Calculated properties

Crystal; Space group; Method; E_form [eV/atom]
D03 Fe3Co; Fm-3m, cubic; r2SCAN meta-GGA; -0.11
trigonal Mo3O4F4; P3m1, trigonal; r2SCAN+rVV10; -2.33
trigonal Sb4As2Te3; P-3m1, trigonal; r2SCAN+rVV10; -0.06
cubic Ag3Sn5Bi2; I-43m, cubic; r2SCAN+rVV10; 0.20
tetragonal Cu2MgSnS4; I-42m, tetragonal; r2SCAN+rVV10; -0.73
tetragonal Ag2CrSi; P4/nmm, tetragonal; r2SCAN meta-GGA; -0.07
orthorhombic ZnAl2TaS6; Imma, orthorhombic; r2SCAN+rVV10; -1.16
rhombohedral HfV2Co; R-3m, rhombohedral; r2SCAN meta-GGA; -0.11
orthorhombic SrBiNbO5; Pnma, orthorhombic; r2SCAN+rVV10; -2.65
trigonal CaGa2WTe6; P-31m, trigonal; r2SCAN meta-GGA; -0.37
tetragonal ReMn2AlC; P4/mmm, tetragonal; r2SCAN meta-GGA; -0.15
monoclinic HgMnS2; C2/m, monoclinic; r2SCAN meta-GGA; -0.60
triclinic YAg3PdO4; P1, triclinic; r2SCAN meta-GGA; -1.24
Sc4Ni2In3Si; P-62m; r2SCAN meta-GGA; -0.55
ZrNbAl; P2/m; r2SCAN meta-GGA; -0.34
triclinic Ni2WAl; P-1, triclinic; r2SCAN meta-GGA; -0.32
tetragonal Ca11La3Sm2O14; P4mm, tetragonal; r2SCAN0; -2.95
hexagonal LuNbO3; P63/mcm, hexagonal; r2SCAN meta-GGA; -3.10
monoclinic PrZn3MnN4; P21/m, monoclinic; r2SCAN meta-GGA; -0.41
rhombohedral ScZrN; R-3m, rhombohedral; r2SCAN meta-GGA; -1.42
cubic TiCr2Ga; Fm-3m, cubic; DFT (PBEsol); 0.00
triclinic NbMoO3BrF4; P-1, triclinic; rev-vdW-DF2; -2.44
orthorhombic Ti2GeO5; Imma, orthorhombic; r2SCAN+U; -2.79
B2PS; P-3m1; r2SCAN+rVV10; -0.42